[r²SCAN] NbWCo₂ [Cmmm]: crystal density = 11.85 g cm⁻³, energy above the lowest-energy combination of other phases = 109 meV per atom, atomisation energy per atom = 5.92 eV/atom, density of states at the Fermi level = 0.60 per eV per atom
[r²SCAN] fluorite-type MgF₂: modulus of rigidity (G) = 40 GPa, Young modulus = 108 GPa; vs experimental value: MgF2 (P42/mnm): Young's modulus = 137 GPa; MgF2 (rutile, P42/mnm): shear modulus = 55.06 GPa (polycrystal, 298 K, ultrasonic pulse)
[r²SCANh] Ba₂Sm₂ZnMn₂TiO₁₁ [P1] (remark: 4f levels left out): computed energy gap = 1.3 eV
[r²SCAN] CuHfVO₅ [P-1]: formation energy per atom = -2.6 eV/atom